Computed values

crystal & space group & case & theory & remark & result \\
\hline
gaseous SiH2(N(CH3)2)(SCH3) & - & - & ωB97X-D3(BJ) & - & permanent dipole moment 2.35 D \\
gaseous CoCp(CO)(OH2) & - & name: aqua(carbonyl)(cyclopentadienyl)cobalt & ωB97M-V without VV10//ωB97X-D3(BJ) & not checked against measurements; a ground state's spin is unsure & static electronic polarizability (αxx + αyy + αzz)/3 15.8 Å³ \\
fluorinated bixbyite Y2O3(111) with 3.1 F/nm² & - & top Y atom (originally bonded to 3 O and 3 F) carrying 2 NMe2 (the surface has 2 F fewer), 1.94 nm² supercell & r2SCAN+rVV10 & a state may be metastable & Bader charge on Y 2.19 e; overall QTAIM (Bader) charge of the ligands -1.53 e; outward movement of the Y atom 0.12 Å; d_min(Y–surface) 2.17 Å; remaining surface coordination of the Y atom, ligands excluded 4 \\
atomic H adsorbed on Si-terminated CoSi2(111) precovered with 3.4 acac per nm² & - & 1.49 nm² cell, acac: acetylacetonate & r2SCAN+rVV10//rev-vdW-DF2 & the same calculation in rev-vdW-DF2 missed its lab check on clean surfaces; the surface itself rearranges; the layer rearranges into a lower form than its reference & reaction energy of formation from gaseous H2 -0.34 eV \\
R3m-phase InGaZnO4 doped on the Ga site at Lu/(Lu + Ga) = 11.1 at.% (1.4×10²¹ Lu atoms/cm³) & - & regular array of neutral impurities, Ga and Zn on separate planes, crystal clamped at its undoped r2SCAN lattice & r2SCAN meta-GGA & not checked against measurements & mean linear eigenstrain of the cell 0.464 %; c-axis lattice strain upon cell relaxation 0.491 %; relative change in lattice parameter perpendicular to c at zero stress 0.450 %; dopant lattice expansion coefficient β = (Δa/a)/N 3.40 Å³; calculated shift in band-gap energy when only the dopants' lattice strain is included -0.054 eV \\
amorphous In-Zn mixed oxide with a molar In-to-Zn ratio of 1:2 & - & In atom (bonded to 5 O at 2.09 to 2.19 Å), no defects, quench #4 & r2SCAN with semicore states & such values missed their lab check, which had only other elements; a learned potential made the glass & nuclear quadrupole interaction constant C_Q(¹¹⁵In) 334 MHz \\
one Na atom adsorbed on Si(111) with each topmost Si atom capped by a single H & - & - & transition-state theory on PBEsol with r2SCAN+rVV10's prefactor & the same calculation in r2SCAN+rVV10 missed its lab check on barriers & hop frequency per pathway in the easiest direction at 25 °C 4e+09 s⁻¹; hop frequency per pathway in the easiest direction at 100 °C 1.5e+10 s⁻¹; hop frequency per pathway in the easiest direction at 250 °C 6.6e+10 s⁻¹ \\
reaction Ru(tmm)(CO)3* → Ru(tmm)(CO)2* + CO* on Ru(10-15) precovered with 8.9 NH per nm² & - & 1.69 nm² cell, tmm: trimethylenemethane & harmonic transition-state theory on rev-vdW-DF2 & this method missed its lab check on clean surfaces' barriers; may be too fast, as any rise to the separated fragments isn't counted & base-10 logarithm of the forward reaction rate constant in s⁻¹ at 200 °C 11.4; base-10 logarithm of the forward reaction rate constant in s⁻¹ at 300 °C 11.7; base-10 logarithm of the forward reaction rate constant in s⁻¹ at 400 °C 11.8; log10(sr) at 300 °C, with sr the reactive sticking coefficient without blocking by the layer 0.0 \\
capacitor at V = 0 (film: wurtzite Zn0.67Mg0.33O (0001), both electrodes: CoAl (001) with Al termination) & - & 8 cation layers, ordered alloy with the minority cation in zigzag chains, CsCl-structure CoAl electrodes strained to the film's in-plane lattice, single domain & LDA on r2SCAN+rVV10 geometries & the same calculation in r2SCAN+rVV10 missed its lab check; an interface reacted; sensitive to the k-mesh; carriers spilled into the film in r2SCAN+rVV10, so barriers and fields reflect a pinned band edge, not the interface; includes any change in the interface's bonding & ferroelectric modulation of the electron barrier height (polarisation away from minus towards the electrode) 0.21 eV \\
zincblende SiC & - & Al_i defect, in the q = +3 charge state & r2SCAN + T-matrix & not checked against measurements; the defect's scattering is probably a little low; a charged defect's resonance can depend on the cell's size & lowest resonance frequency in phonon scattering from the phase shifts, including broad resonances 10 THz \\
diamond(111), with one H on each top C atom, after adsorbing 18.3 O per nm² & - & removal of one surface atom as CO2(g), 0.88 nm² supercell & RPBE//r2SCAN+rVV10 & not checked against measurements; an upper bound & E_removal (easiest site found, any ligands from the surface) 0.45 eV \\
non-crystalline In–Ga–Zn oxide with [In]:[Ga]:[Zn] = 2:1:1 & - & O atom (bonded to 1 In and 2 Ga; 3.41 Å from the defect) at interstitial H (charge -1; as a hydroxyl; nearest metals In at 2.4 Å, Ga at 2.5 Å, In at 2.8 Å, In at 2.8 Å and In at 3.2 Å) & r2SCAN meta-GGA & such values missed their lab check; a learned potential made the glass; it may ionize in a larger cell; metals trap two of the electrons, and in HSE06 such forms are almost never as stable as charge +1; includes a lasting rearrangement of the glass; the sign means little, as η is near 1 & ¹⁷O quadrupolar coupling constant C_Q 4.92 MHz; EFG asymmetry parameter η 0.94 \\
a 5-atom Ag cluster on β-Si3N4(10-10) with 4.5 NH2 and 4.5 NH per nm² & - & lowest form found, unreacted with the surface & r2SCAN+rVV10 & this method missed its lab check & average adatom–adatom binding energy per atom of the cluster, isolated-adatom reference (positive = attractive) 1.18 eV; binding energy of one atom to the rest of the adsorbed cluster, relative to an isolated adatom (positive if bound) 0.91 eV; E_f/atom, referenced to the bulk metal 1.27 eV; cohesive energy per atom of the adsorbed cluster, including its bonding to the surface, vs. free atoms (positive = bound) 1.90 eV; ΔE of fission into supported clusters of size 3 and 2 0.50 eV \\
ordered In0.25Al0.75As & P-43m, #215 & Ru_i defect, alloy with ordered site occupancies & HSE06 hybrid DFT & a lower state may be missing; this method missed its lab check & most positive thermodynamically stable charge state 2 e \\
KTaO3 & Pm-3m, #221 & cubic perovskite phase, loaded in tension along [111] under uniaxial-stress conditions & r2SCAN meta-GGA & this method missed its lab check; run without spin, though a magnetic state lies lower at the highest stress; in r2SCAN an instability sets in before the peak & ideal strength in tension (first peak of the true stress vs. strain curve) 76.9 GPa; ideal strength normalized by Young's modulus 0.279 \\
α-cristobalite SiO2(101) with 4.9 single silanols per nm² & - & reaction O-H* + GeCl4 + MeNH2 → O-GeCl3* + MeNH2·HCl (first ligand exchange), 1.63 nm² cell & transition-state theory on HSE06-D3(BJ)//r2SCAN+rVV10 with a CCSD(T) cluster correction & r2SCAN+rVV10 missed its lab check on barriers; the products lie above the transition state & log10(k/s⁻¹) from the adsorbed state at 100 °C 5.0; log10(k/s⁻¹) from the adsorbed state at 200 °C 6.3; log10(k/s⁻¹) from the adsorbed state at 300 °C 7.2; log10(k/s⁻¹) from the adsorbed state at 400 °C 7.8 \\
rs-ZnO with 4.17 cation% Li and 4.17 cation% Sc & - & σ = 0, single SQS configuration, Zn44Li2Sc2O48 & DFT (PBEsol) & the same calculation in r2SCAN+rVV10 missed its lab check & energy relative to the wurtzite phase 172.7 meV per formula unit \\
the reaction Rh(acac)3* → Rh(CH3C(O)CHC(CH2)O)(acac)2* + H* on Rh(111) precovered with 3.2 C2H5 per nm² & - & 1.57 nm² cell, acac: acetylacetonate & harmonic transition-state theory on rev-vdW-DF2 & this method missed its lab check on clean surfaces' barriers; may be too fast, as any rise to the separated fragments isn't counted & base-10 logarithm of the forward reaction rate constant in s⁻¹ at 200 °C 9.1; base-10 logarithm of the forward reaction rate constant in s⁻¹ at 300 °C 9.8; base-10 logarithm of the forward reaction rate constant in s⁻¹ at 400 °C 10.3 \\
NbB2 & P6/mmm, #191 & Pt_B defect & PBEsol on r2SCAN geometries & not checked against measurements & Pt impurity formation energy, referenced to bulk Pt and bulk B 2.32 eV \\
amorphous InGaZnO4 slab bearing 6.9 OH per square nanometer of surface & - & band of the O-H stretch of weakly hydrogen-bonded OH bonded to Ga (one mode per cell) at the reacting site after the step O-ZrCl3* + H2O → O-ZrCl2(OH)* + HCl (earlier: ZrCl4 binds at O-H and loses Cl as HCl), 1.2 nm² surface cell & DFT (PBEsol) & not checked against measurements; one small patch, and a learned potential made the glass; other bonds also changed, which the equation doesn't show; the product may have lower forms & IR intensity per cell from the dynamic dipole normal to the surface 0.4 km/mol \\
amorphous Ga-Zn mixed oxide with a molar Ga-to-Zn ratio of 1:1 & - & O atom (neighbours Ga at 1.82 Å (which has 4 O), Ga at 1.83 Å (4 O), Zn at 1.93 Å (4 O)), undefected host, quenched structure no. 5, broadening width 1 eV, energies corrected to reproduce the experimental peak in ZnO & r2SCAN with a full core hole & not checked against measurements; a learned potential made the glass & O K-edge XANES peak height (absolute cross section, peak 1 of 2) 1.23 Mb; σ_abs at O K-edge peak 2 of 2 1.15 Mb \\
monoclinic ZrO2 & - & C_O–Ga_Zr pair, charge +2, spin 1/2, on the O site with 3 Zr at a mean 2.09 Å, about C1 symmetry, nucleus: O with 1 Ga at 1.93 Å and 3 Zr at 2.14 to 2.29 Å, 3.07 Å from the atom with the most spin & PBEsol on HSE06 geometries & - & isotropic ¹⁷O hyperfine constant A_iso -11.0 MHz; ¹⁷O dipolar hyperfine coupling T (A∥ = a_iso + 2T) -2.48 MHz; CQ(¹⁷O) -2.55 MHz; Voronoi spin population of the atom 0.016 electrons \\
ordered In0.25Al0.75P & P-43m, #215 & Cr_Al defect, alloy with ordered site occupancies & DD-RSH-CAM & this method missed its lab check on levels & full width at half maximum of the emission band at 300 K for electron capture at charge 0 0.29 eV \\
the reaction HCl* → Cl* + H* on Ni/Si-terminated NiSi(111) precovered with 6.9 Cl per nm² & - & 1.16 nm² cell & harmonic transition-state theory on r2SCAN+rVV10//rev-vdW-DF2 & the same calculation in rev-vdW-DF2 missed its lab check on clean surfaces' barriers; the layer rearranges into a higher form than its reference, and a lower one may exist & log10 kb (s⁻¹ per site, unit coverages) at 300 °C 3.5 \\
amorphous form of Ga2O3 & - & Ga atom (bonded to 4 O; 3.96 Å from the defect) at an O vacancy with one H 2.4 Å away (charge -1; as H on metal; the missing O was bonded to 4 Ga; the metals nearest to the vacant site are Ga at 1.2 Å, Ga at 1.5 Å, Ga at 3.2 Å, Ga at 3.4 Å and Ga at 3.4 Å) & HSE06 on r2SCAN geometries & such values missed their lab check; a learned potential made the glass; metals trap two of the electrons & ⁷¹Ga C_Q 13.9 MHz \\
GaN(0001) with three Cl for every four top Ga atoms & - & one impact of a neutral 15 eV Ar atom, impinging along the normal, 0.1 Å off the middle of the widest gap between top atoms, lateral distances 0.89 Å to Ga sitting 0.1 Å below the top and 0.96 Å to N sitting 0.7 Å below the top, 0 K slab, when the force on the projectile peaks & r2SCAN meta-GGA & not checked against measurements; one trajectory, not a mean & potential energy relative to the slab at rest and the projectile at infinity 8.12 eV \\
Si_2O≡Si dangling bond near the Si(001)/Al2O3 interface & - & 0.6 Å into the Si from interface 2, the lower (001) face of Si against Al2O3, total charge 0, reaction: Si• + H2 → Si-H + H & r2SCAN meta-GGA & one path at one site in one model; the same calculation in HSE06 missed its lab check & reaction energy ΔEr with non-interacting reactants and non-interacting products 1.16 eV \\
rhodium interstitial in amorphous GeO2 & - & charge state -1, EF at midgap, averaged over the lowest-energy site of each cell & PBEsol on r2SCAN geometries & not checked against measurements; a learned potential made the glass & E_sol (ref. bulk Rh) 3.59 eV; formation energy with μ_Rh set to the energy of an isolated Rh atom -3.08 eV \\
the aqueous cleavage of the Si-N bond of SiF3-NHSiH3 (a cluster model of silicon nitride) by H3PO4 & - & 6 further explicit waters, etchant at 1 mol/L, associative path & B3LYP-D4/C-PCM & this method missed its lab check; ωB97M-V's Si-N barriers are far below those from measured etch rates & Gibbs free energy at 25 °C of the upper point relative to the lower point (points taken from the ωB97M-V barrier) 39.4 kJ mol⁻¹ \\
(100)-oriented LiF surface & - & ligand transfer F* + B(NMe2)3 → NMe2* + BF(NMe2)2, which hands NMe2 to a top Li atom (originally bonded to 5 F), 1.18 nm² supercell & r2SCAN+rVV10 & the saddle may be that of another motion & r(N-Li) at the TS, bond formed 1.95 Å; r(B-F) at the TS, bond formed 1.42 Å; interatomic B-N distance in the activated complex (bond cleaved by the reaction) 2.91 Å; interatomic F-Li distance in the activated complex (bond cleaved by the reaction) 2.33 Å; lower-bound estimate of the imaginary harmonic frequency at the transition state 120 cm-1 \\
Mn_6 cluster on the clean MgO(100) surface & - & lowest total energy among the structures sampled, no cluster-surface reaction & r2SCAN+rVV10 & this method missed its lab check & average adatom–adatom binding energy per atom of the cluster, isolated-adatom reference (positive = attractive) 0.91 eV; binding energy of one atom to the rest of the adsorbed cluster, relative to an isolated adatom (positive if bound) 1.07 eV; cohesive energy per atom of the adsorbed cluster, including its bonding to the surface, vs. free atoms (positive = bound) 1.88 eV; ΔE of fission into supported clusters of size 4 and 2 1.87 eV; ΔE of fission into supported clusters of size 3 and 3 2.33 eV \\
amorphous Y2Si2O7 & - & reaction Y-O + NH3 → Y-NH2 + H-O of one molecule with one Y-O bond, at one 2.3 Å bond picked as typical, with the attacked Y bonded to 7 O, and the leaving O to 4 Y at angles of 98°, 105° and 125° to the bond & r2SCAN+rVV10 & barely checked against measurements; a learned potential made the glass; other bonds change too; probably about 0.2 eV too low, to judge by coupled cluster on molecules; the search is unsure in glasses with a metal; the attacked bond doesn't fully break & ETS (vs. free gas + empty glass) 2.39 eV; ΔE‡ relative to the molecule's lowest minimum beside the bond 2.76 eV \\